RPBE run on single titanium adatom on rhodium (111) subjected to 1.5% in-plane biaxial compression (remark: the same calculation in r2SCAN+rVV10 missed its lab check on metal adatoms) finished: E_b of the adatom relative to the free atom (negative = bound) = -5.848 eV
DFT (PBEsol) run on Ni/W(110) (single adatom, 3% biaxial tensile strain) (remark: the same calculation in r2SCAN+rVV10 missed its lab check on metal adatoms) finished: E_b of the adatom relative to the free atom (negative = bound) = -5.489 eV